formula; symmetry; functional; atomic volume [Å³/atom]
AuPd4; I4/mmm, no. 139; MS-B86bl; 15.3